First-principles data

[r2SCAN+rVV10] Si(100)-(2×1), with one H on each dimer atom, after adsorbing 2.5 HCl per nm², 1.18 nm² cell (remark: a rebuilt layer, which a real surface needn't reach): mean QTAIM (Bader) atomic charge of added Cl bonded to 1 Si = -0.78 e, average Cl–Si bond length of added Cl bonded to 1 Si = 2.065 Å
[r2SCAN+rVV10] (0001) surface of α-Al₂O₃ with 7.3 HCl per nm² adsorbed on the clean surface, 1.37 nm² surface cell (remark: a rebuilt layer, which a real surface needn't reach): mean QTAIM (Bader) atomic charge of added Cl bonded to 1 Al = -0.82 e, average Cl–Al bond length of added Cl bonded to 1 Al = 2.094 Å
[r2SCAN+rVV10] initially uncovered monoclinic-phase HfO₂ (-111) facet following adsorption of 1.5 HCl per square nanometre, 1.31 nm² surface cell: mean QTAIM (Bader) atomic charge of added H bonded to 1 O = 0.60 e, average H–O bond length of added H bonded to 1 O = 0.963 Å
[r2SCAN+rVV10] AlN(10-10), with one NH2 on each top Al and one H on each top N, after adsorbing 2.2 HF per nm², 0.93 nm² surface cell: mean QTAIM (Bader) atomic charge of added H bonded to 1 N = 0.42 e, average H–N bond length of added H bonded to 1 N = 1.027 Å
[r2SCAN+rVV10] a rearranged form of amorphous Si3N4 with NH2 and NH, after replacing 3.4 NH2 per nm² by Cl, 1.16 nm² cell (remark: a rebuilt layer, which a real surface needn't reach; one patch of a glass that a learned potential made): mean QTAIM (Bader) atomic charge of added Cl bonded to 1 Si = -0.79 e, average Cl–Si bond length of added Cl bonded to 1 Si = 2.063 Å